When AlMoFe (#164) is calculated with MACE-MPA-0 (machine-learned potential) (remark: not the ground state), the V/N is 13.3 A^3/atom.

When Cd3CaO4 (#65) is calculated with PBEsol, the V/N is 13.1 A^3/atom.